Bi₅Al₄Ba₅ (#104); r²SCAN+rVV10; mean Ba Bader volume 29.9 Å3; mean Al Bader volume 21.6 Å3; mean Bi Bader volume 49.4 Å3
AuLaBaTe₂S (#63); r²SCAN+rVV10; mean Ba Bader volume 27.4 Å3; mean La Bader volume 21.8 Å3; mean Au Bader volume 25.3 Å3; mean Te Bader volume 40.4 Å3; mean S Bader volume 26.6 Å3
Al₂ZnTe₂Se₂ (#5); r²SCAN+rVV10; mean Zn Bader volume 15.9 Å3; mean Al Bader volume 7.3 Å3; mean Te Bader volume 43.2 Å3; mean Se Bader volume 36.6 Å3
RuNaO₂ (#12); r2SCAN meta-GGA; mean Na Bader volume 7.4 Å3; mean Ru Bader volume 12.3 Å3; mean O Bader volume 11.7 Å3